First-principles data

[PET-OMat-S (machine-learned potential)] CsCl-type cobalt monosilicide (Pm3̄m), under uniaxial strain of -0.5% in the [001] direction: cell volume per atom = 10.8 Å³/atom
[HSE06 hybrid DFT] SnSi3 (P3m1), -3% uniaxial strain along [0001], other dimensions held: computed VBM–CBM gap = 0.45 eV
[DFT (PBEsol)] LuSi2TaO8 (I-4m2): lowest zone-center optical phonon frequency (negative if imaginary) = 121.7 cm^-1, average high-frequency dielectric constant = 4.212, Tr(κL)/3 at 300 K = 15.03 W/(m·K), in-plane (⊥ c) lattice thermal conductivity at 300 K = 14.50 W/(m·K), c-axis phonon thermal conductivity κph at T = 300 K = 16.09 W/(m·K), direction-averaged lattice contribution to the thermal conductivity at 300 K with every element isotopically pure = 15.05 W/(m·K)
[DFT-LDA] Li₄ZnCuAl₂ (Cmmm) (remark: doubtful: it includes the strain energy of another functional's geometry): formation enthalpy = -0.13 eV atom⁻¹
[DFT (PBEsol)] CaZn₂GeSi (I4̄m2): lowest zone-center optical phonon frequency (negative if imaginary) = -45.98 cm^-1
[BLYP] LaAuO₂ (R3̄m), +1% (0001) biaxial strain: E_strained − E_unstrained = 2.127 meV per atom, mean biaxial stress (tension positive) = 1.433 GPa
[HLE17] BaCa2Bi2 (P-3m1): hole effective mass mh* harmonically averaged over directions = 0.548 m0
[PET-OMat-S (machine-learned potential)] Hf₃Pd (P4/mmm) (remark: without LO-TO splitting): ω_max(Γ) = 147 cm^-1
[DFT (PBEsol)] Sr₄SnAs (Cmcm): cell volume per atom = 34.5 Å³/atom
[LDA (VWN)] Y6NiPdAg4 (C2/m): computed VBM–CBM gap = 0.00 eV
[HSE06 hybrid DFT] MgPtIn (F4̄3m): computed VBM–CBM gap = 0.00 eV
[MN15-L] magnesium boronitride (P4/mmm), +2% (001) biaxial strain: computed min. direct gap = 0.550 eV